Computed values

crystal	space group	system	method	remark	result
B2PSb	No. 160	+0.5% uniaxial strain along [0001]	DFT-r2SCAN	-	volume 14.9 Å³ per atom
Ba3Fe2PbO9 (barium iron lead oxide)	No. 164	-	DFT-r2SCAN	not the ground state	net moment 0.53 μB per atom
In2GaAl3Sb6 (indium gallium aluminum antimonide)	No. 156	-	Hartree-Fock	-	computed smallest direct gap 5.763 eV
Ti-Ta-Cr compound TiTa2Cr	No. 123	-	MACE-MPA-0 (machine-learned potential)	-	elastic constant C44 58.39 GPa; Poisson's ratio (Hill average) 0.346; longitudinal speed of sound in a polycrystal 4.640 km/s; transverse speed of sound in a polycrystal 2.252 km/s; elastic Debye temperature 297.4 K
CuHg2InTe4 (copper mercury indium telluride)	No. 121	-	PET-OMAD-S (machine-learned potential)	-	shear modulus (Hill average) 14.10 GPa; Young's modulus (Hill average) 38.22 GPa; elastic constant C11 53.37 GPa; elastic constant C12 38.89 GPa; elastic constant C13 38.59 GPa; elastic constant C33 56.34 GPa
Sc3IrGa2AlGe2	Amm2	-	MS-B86bl	-	density of states within about 0.2 eV of the Fermi level 0.291 states/eV per atom
CaMg2Te3	Immm	-	MACE-MPA-0 (machine-learned potential)	-	lowest optical phonon at the zone centre (negative if imaginary) 29.07 cm⁻¹
Lu6AlGaN2	Fm-3m	-	DFT-HSE06	-	Poisson's ratio (Hill average) 0.189; longitudinal speed of sound in a polycrystal 4.615 km/s; transverse speed of sound in a polycrystal 2.858 km/s; elastic Debye temperature 347.1 K
Cd3ZnSe3Te	Pm	-0.8% biaxial strain in the (010) plane	DFT-HSE06	-	computed smallest direct gap 1.625 eV; energy relative to the unstrained cell 0.887 meV/atom; mean in-plane stress, positive in tension -0.611 GPa
CaYAsS	R3m	-	DFT-PBEsol	-	volume 23.4 Å³ per atom
BaSrAgGe (barium strontium silver germanide)	No. 160	-	DFT-PBEsol	-	elastic constant C13 6.85 GPa; elastic constant C33 21.99 GPa; elastic constant C44 2.16 GPa; Drude plasma energy (mean over directions) 2.076 eV; Drude plasma energy (in the basal plane) 2.422 eV; Drude plasma energy (along c) 1.095 eV
GaB3N2As2	No. 44	-	HSE06+D3(BJ)	-	computed smallest direct gap 1.964 eV